Calculated properties

HSE06 under pressure (with r2SCAN's cells and pressures) run on Hf2CN4 (#164) finished: dE_g/d ln V of the lowest direct gap (HSE06) = -2.94 eV
HSE06 under pressure (with r2SCAN's cells and pressures) run on Ta2SbO6F (#74) finished: dE_g/d ln V of the lowest direct gap (HSE06) = -2.69 eV